With PBE0-D3(BJ)//ωB97X-D3(BJ), we obtain for the gas-phase dissociative electron attachment e⁻ + C6F14 → n-C4F9⁻ + C2F5 (parent molecule: perfluorohexane) (remark: not checked against measurements) a thermochemical threshold energy at 0 K of 1.52 eV.

With B2GP-PLYP-D3(BJ)//ωB97X-D3(BJ), we obtain for the gas-phase dissociative electron attachment e⁻ + SiF2(NHtBu) → SiF2 + NHtBu⁻ (remark: not checked against measurements) a thermochemical threshold energy at 0 K of 1.66 eV.

Calculations on the gas-phase EI fragmentation pathway BCl(NH2) + e⁻ → B(NH2) + Cl⁺ + 2e⁻ with PBE0-D3(BJ)//ωB97X-D3(BJ) (remark: not checked against measurements) yield a thermochemical threshold energy at 0 K of 17.00 eV.

With ωB97M-V//ωB97X-D3(BJ), we obtain for the gas-phase dissociative electron attachment e⁻ + Ir(Me-amd)(CO)2 → Ir(CO)2⁻ + Me-amd (Me-amd: N,N'-dimethylacetamidinato) (remark: not checked against measurements) a thermochemical threshold energy at 0 K of 2.55 eV.

With ωB97M-V//ωB97X-D3(BJ), we obtain for O-atom loss on electron ionization of gaseous MnO(OH)2 (products: Mn(OH)2⁺ + O + 2 e⁻) (remark: not checked against measurements; unsure, as CCSD(T) disagrees) a thermochemical threshold energy at 0 K of 12.13 eV.

Calculations on the gas-phase dissociative ionization e⁻ + PH2(OEt) → PH(OEt)⁺ + H + 2 e⁻ with r²SCAN-D4//ωB97X-D3(BJ) (remark: not checked against measurements) yield a thermochemical threshold energy at 0 K of 10.99 eV.

Calculations on the gas-phase dissociative electron attachment e⁻ + TiH2Cl2 → TiH2Cl⁻ + Cl with PBE0-D3(BJ)//ωB97X-D3(BJ) (remark: not checked against measurements) yield a thermochemical threshold energy at 0 K of 2.75 eV.

With r²SCAN-D4//ωB97X-D3(BJ), we obtain for the gas-phase dissociative ionization e⁻ + IrMeCl → IrMe + Cl⁺ + 2 e⁻ (remark: not checked against measurements; a ground state's spin is unsure) a thermochemical threshold energy at 0 K of 16.49 eV.